{"compound": "rutile TiO2 with 2 Al for Ti and 1 O vacancy in 8 formula units", "system": "lowest arrangement found, (100) film at 0% biaxial strain, space group Cm, the ideal rutile cell's axes", "method": "GGA-PBEsol", "remark": "not checked against measurements", "a-axis length [Å]": 4.549, "length of lattice vector b [Å]": 4.549, "lattice constant c [Å]": 2.948, "V_cell/Z [Å3]": 30.48, "maximum deviation of the cell angles from 90° [°]": 1.9}
{"compound": "scandium-doped ZrO2 in the polar Pca2_1 phase, Sc on 12.5% of cation sites with compensating V_O on 3.12% of O sites", "system": "zero stress, one Zr28Sc4O62 special quasirandom structure (SQS)", "method": "GGA-PBEsol", "remark": "not checked against measurements; the polar phase is strongly distorted", "cell length a [Å]": 5.218, "unit-cell dimension along the b axis [Å]": 5.053, "c [Å]": 5.090}
{"compound": "cubic Laves phase MgCu2", "method": "r²SCAN", "cell length a [Å]": 6.957, "expt.": "a = 7.044 Å (cubic)"}
{"compound": "wurtzite Al0.75Sc0.25N with 4.17% of the anions replaced by As", "system": "zero stress, one Al36Sc12N46As2 special quasirandom structure (SQS)", "method": "GGA-PBEsol", "remark": "not checked against measurements", "cell length a [Å]": 3.260, "c [Å]": 5.038}
{"compound": "rock salt Al0.67Sc0.33N with Ge on 18.8% of the cation sites and compensating vacancies on 6.25% of the cation sites", "system": "stress-free, one quasi-random Al20Sc16Ge9N48 cell", "method": "r2SCAN+rVV10", "remark": "not checked against measurements", "cell length a [Å]": 4.254}
{"compound": "ferroelectric orthorhombic (Pca2_1) HfO2 with 3.12% uncompensated oxygen vacancies (per O site)", "system": "(111)-oriented film, 0% biaxial strain, Hf32O62 supercell", "method": "DFT-LDA", "remark": "not checked against measurements", "cell length a [Å]": 5.181, "unit-cell dimension along the b axis [Å]": 4.974, "c [Å]": 4.976}
{"compound": "GaN, layered hexagonal, buckling suppressed by constraint, Yb dopant on 33.3% of cation sites", "system": "zero stress, one Ga32Yb16N48 special quasirandom structure (SQS)", "method": "GGA-PBEsol", "remark": "not checked against measurements", "cell length a [Å]": 3.522, "c [Å]": 4.696}
{"compound": "layered hexagonal (held flat) GaN with Zn on 25% of the cation sites and Zr on 25% of the cation sites", "system": "stress-free, one quasi-random Ga24Zn12Zr12N48 cell", "method": "r²SCAN", "remark": "not checked against measurements", "cell length a [Å]": 3.450, "c [Å]": 4.716}
{"compound": "magnesium- and tin-codoped wurtzite AlN, with 12.5% and 12.5% of cation sites occupied, respectively", "system": "zero stress, one Al36Mg6Sn6N48 special quasirandom structure (SQS)", "method": "GGA-PBEsol", "remark": "not checked against measurements", "cell length a [Å]": 3.193, "c [Å]": 5.097}
{"compound": "zinc- and zirconium-codoped wurtzite AlN, with 12.5% and 12.5% of cation sites occupied, respectively", "system": "zero stress, one Al36Zn6Zr6N48 special quasirandom structure (SQS)", "method": "r²SCAN", "remark": "not checked against measurements", "cell length a [Å]": 3.202, "c [Å]": 5.032}
{"compound": "magnesium- and titanium-codoped wurtzite AlN, with 16.7% and 16.7% of cation sites occupied, respectively", "system": "(0001)-oriented film at +1% biaxial strain, single Al32Mg8Ti8N48 special quasirandom structure", "method": "r²SCAN", "remark": "not checked against measurements", "cell length a [Å]": 3.221, "c [Å]": 4.968}
{"compound": "anatase TiO2 with 4 Ge for Ti in 8 formula units", "system": "one quasi-random cell, stress-free, space group P2221, the ideal anatase cell's axes a ≤ b", "method": "r2SCAN+rVV10", "remark": "not checked against measurements", "a-axis length [Å]": 3.724, "length of lattice vector b [Å]": 3.724, "lattice constant c [Å]": 9.403, "V_cell/Z [Å3]": 32.61}